DFT results

We ran r²SCAN+U on Mn6VSi11O30 (space group P1) (remark: the magnetic order is undecided) and found that its magnetization M is 0.02 μ_B/atom. When CuMgInTe3 (space group Cm) is calculated with r²SCAN+rVV10, the magnetization M is 0.00 μ_B/atom. We ran r²SCAN+rVV10 on SnGeO2F4 (space group C2/m) and found that its magnetization M is 0.00 μ_B/atom. When Cu16Cd7PdSi8Te8S24 (space group Cm) is calculated with r²SCANh, the magnetization M is 0.00 μ_B/atom.